Computed values

| compound | case | method | remark | ΔE_ads for the molecularly adsorbed state (negative = stable) [eV] |
|---|---|---|---|---|
| bare cubic TaN(100), distorted | dicarbonyl(cyclopentadienyl)(ethyl)ruthenium adsorbed, 1.54 nm² periodic slab model | rev-vdW-DF2//r2SCAN+rVV10 | not checked against measurements; a structure isn't fully relaxed; its electronic state is in doubt; the ideal slab's distortion is peculiar to this cell | -2.53 |